Calculated properties

[r2SCAN-L] MgAl2O4 spinel in Fd-3m: reflectance at 589 nm = 6.976 %, real refractive index (589 nm) = 1.718, Im(ñ) at 589 nm = 0.000, real refractive index (193 nm) = 1.963, Im(ñ) at 193 nm = 0.167 [expt.: refractive index 1.72 (spinel, visible light)]